DFT results

| crystal | space group | system | theory | remark | result |
|---|---|---|---|---|---|
| Ga3Al3As2Sb4 | Cm | - | PET-OMat-S (machine-learned potential) | without LO-TO splitting | top zone-centre optical mode 335 1/cm |
| ordered Ga0.5Al0.5N | No. 156 | ε_[11-20] = -1.5%, uniaxial | DFT (LDA) | without LO-TO splitting | top zone-centre optical mode 721 1/cm |
| Ti6AlSiC4 | No. 187 | - | DFT-PBEsol | - | cell volume per atom 12.1 Å³/atom |
| AuCo4In3 | No. 187 | - | DFT-PBEsol | - | lattice parameter a 2.885 Å; c lattice constant 18.04 Å; mass density 9.921 g/cm³; mean NN distance 2.567 Å; min. In–1NN distance 2.757 Å; maximum first-shell In–neighbour separation r_max 2.885 Å |